First-principles data

1. ZnCr3S6O24 [No. 146]: r2SCAN+U ΔEf -1.70 eV per atom
2. Mn6La2SrGe6 [No. 139]: r2SCAN meta-GGA ΔEf -0.60 eV per atom
3. In4SnS4 [Pa-3]: r2SCAN meta-GGA ΔEf -0.66 eV per atom
4. Ba2NF [No. 166]: r2SCAN meta-GGA ΔEf -1.91 eV per atom
5. Zn2PN3 [No. 36]: optB86b-vdW ΔEf -0.50 eV per atom
6. Ga2Hf3N [No. 213]: r2SCAN meta-GGA ΔEf -0.90 eV per atom
7. Lu6RhBi2 [P-62m]: r2SCAN meta-GGA ΔEf -0.67 eV per atom
8. PdSmSb2 [No. 129]: r2SCAN meta-GGA ΔEf -0.92 eV per atom